crystal	space group	theory	volume per atom [Å3/atom]
Cl6NiSr	R-3m, rhombohedral	LDA	21